First-principles data

Q: What does DD-PBE0 on HSE06 geometries give for Be<sub>C</sub>–O<sub>C</sub> in C in Fd-3m, #227 (charge +1, spin 1/2, about Cs symmetry, nucleus: C with 4 C at 1.53 to 1.55 Å, 4.02 Å from the atom with the most spin, mean of 2 alike)?
A: The ¹³C Fermi contact term a is 6.40 MHz, the anisotropic ¹³C HFC A<sub>aniso</sub> (A∥ = A<sub>iso</sub> + 2A_aniso) is 3.58 MHz and the Voronoi spin population of the atom is 0.024 electrons.

Q: What does r2SCAN on HSE06 geometries give for Cu<sub>Si</sub> in β-SiC (3C polytype, charge -2, spin 1/2, about C1 symmetry, nucleus: C with 3 Si at 1.80 to 1.83 Å and 1 Cu at 2.03 Å, 2.03 Å from the atom with the most spin) (remark: in a test radical the isotropic part was over 25% off the all-electron value)?
A: The ¹³C Fermi contact term a is 22.0 MHz and the anisotropic ¹³C HFC A<sub>aniso</sub> (A∥ = A<sub>iso</sub> + 2A_aniso) is 9.48 MHz.